First-principles data

rhombohedral CoPdGe2Si2 (space group R3m) by r2SCAN → energy of formation -0.2 eV/atom
MoSi2-type Au2Al(100) slab, 8.3 Å film by MVS → density of states within about 0.2 eV of the Fermi level 0.287 states/eV per atom
hexagonal niobium ruthenium germanide NbRuGe(11-20) slab (space group P-6m2), 10.6 Å film by r2SCAN → density of states within about 0.2 eV of the Fermi level 0.736 states/eV per atom
NbW4Mo (space group C2/m) by PET-OMAD-S (machine-learned potential) → lowest optical phonon at the zone centre (negative if imaginary) 144.9 cm⁻¹
tetragonal intermetallic YRh2Ga2(100) slab (space group P4/nmm), 6.3 Å film by LDA → theoretical band gap 0.0 eV
orthorhombic InAl4As4Sb (space group Imm2) by EV93 → hole mass (harmonic mean over directions) 0.388 m_e
trigonal Ta2TiSi2C5 (space group P3m1) by optB88-vdW → density of states within about 0.4 eV of the Fermi level 0.336 states/eV per atom
tetragonal copper(II) sulfate (CuSO4) (space group P-42c), nitrogen incorporated on the oxygen sublattice, 1 in 16 by r2SCAN → net spin moment of the cell 3 μB, largest spin moment on one atom 0.677 μB
monoclinic Al2PN (space group Cm), zinc incorporated on the aluminum sublattice (site 2 of 4), 5.56% Zn by PBEsol (remark: doubtful) → net spin moment of the cell 0.161 μB, largest spin moment on one atom 0.016 μB
tetragonal yttrium silver sulfide YAgS2(001) slab (space group P-42_1m), 16.3 Å film by optB86b-vdW → theoretical band gap 1.6 eV
monoclinic yttrium indium selenide YInSe3 (space group P2_1/m) by r2SCAN → lattice constant a 7.324 Å, lattice constant b 4.182 Å, lattice constant c 10.71 Å, density 4.722 g/cm³, mean distance to the nearest neighbour 2.658 Å, β of the conventional cell 109.2 °
cubic indium iridium oxide In2Ir2O7 (space group Fd-3m) by PET-OMat-S (machine-learned potential) → shear modulus (Hill average) 84.05 GPa, Young's modulus (Hill average) 217.5 GPa, elastic constant C11 302.5 GPa, elastic constant C12 112.4 GPa, elastic constant C44 77.42 GPa, Poisson's ratio (Hill average) 0.294
rhombohedral intermetallic SrMg2Ag2Sn2(10-10) slab (space group R-3m), 6.8 Å film by r2SCAN → density of states within about 0.2 eV of the Fermi level 0.464 states/eV per atom
hexagonal intermetallic MnAu3(0001) slab (space group P6_3/mmc), 9.4 Å film by optPBE-vdW (remark: not the ground state; doubtful) → density of states within about 0.2 eV of the Fermi level 0.621 states/eV per atom, spin polarisation near the Fermi level -36.91 %
cubic Cs2PoAt6 (space group Fm-3m), aluminum incorporated on the polonium sublattice, 1 in 4 by DSH (remark: doubtful) → net spin moment of the cell 1 μB
trigonal tantalum titanium carbide TaTi2C3(11-20) slab (space group P-3m1), 9.2 Å film by HSEsol (remark: doubtful: it includes the strain energy of another functional's geometry) → surface energy 4.2 J/m2
orthorhombic BaSrMgZnN (space group Pmmm) by HSE06 → theoretical band gap 0.0 eV
orthorhombic tantalum niobium tungsten phosphide Ta4NbWP6 (space group Imm2), neutral phosphorus monovacancy (next to 1 Nb and 5 Ta), 36-atom cell by r²SCAN+D3(BJ) → density of states within about 0.4 eV of the Fermi level 0.331 states/eV per atom
orthorhombic intermetallic Cu2Ag3Al4 (space group Fmm2) by WC → density of states within about 0.4 eV of the Fermi level 0.300 states/eV per atom
tetragonal intermetallic V2CrMo3Mn6 (space group I4mm) by r2SCAN (remark: doubtful: the cells may be in different spin or electronic states, so their differences needn't come from the stated change) → density of states within about 0.4 eV of the Fermi level 0.980 states/eV per atom, energy of mixing from VCr2Mn3 and VMo2Mn3 in the P4/mmm structure 93.29 meV/atom
TiVMo2N4 (space group P-6m2) by r²SCAN+SOC → volume 10 Å³/atom
Hf3Pd3BiSb2 (space group P-62m) by PBEsol → volume 20 Å³/atom
cubic Cu3AsS4 (space group P-43m), zinc incorporated on the arsenic sublattice, 1 in 8 by r²SCAN+SOC → density of states within about 0.4 eV of the Fermi level 0.410 states/eV per atom
rhombohedral Ti2PS2 (space group R-3m) by optB88-vdW → density of states within about 0.2 eV of the Fermi level 0.496 states/eV per atom
HfPd4Au4 (space group I4/mmm), (001) surface, 7.8 Å film by BEEF-vdW (remark: doubtful: it includes the strain energy of another functional's geometry) → surface energy 1.4 J/m2
Ca2Ni3As4 (space group P4mm), Ge substituting for As (5-fold site), 1 in 16 by HSE06 (remark: doubtful: it includes the strain energy of another functional's geometry) → substitution energy 0.5 eV
Sr2Ga3 (space group Fdd2), (100) surface, 15.6 Å film by PBEsol → work function 2.6 eV
orthorhombic intermetallic TaPt(110) slab (space group Cmcm), 10.8 Å film by N12 (remark: doubtful: it includes the strain energy of another functional's geometry) → surface energy 2.4 J/m2
orthorhombic Sn6PbGeSi4 (space group C222) by PBEsol (remark: doubtful: it relaxed to a cell whose proportions differ from the given one's by over 8%) → volume 29 Å³/atom
tetragonal intermetallic U2Pt2In (space group P4/mbm) by PBEsol (remark: not the ground state) → net moment 0.7 μB/atom
tetragonal intermetallic Zr5ScFe4Cu2 (space group I4/mmm) by PBEsol → energy of formation -0.2 eV/atom
cubic intermetallic HfIrSn(110) slab (space group F-43m), 11.1 Å film by vdW-DF-cx (remark: doubtful: it includes the strain energy of another functional's geometry) → surface energy 1.8 J/m2